DFT results

- PdAu6In (space group I4/mmm): PET-OMat-S (machine-learned potential) bulk modulus 126 GPa
- RhCo3N (space group Pm-3m): DFT-PBEsol bulk modulus 243 GPa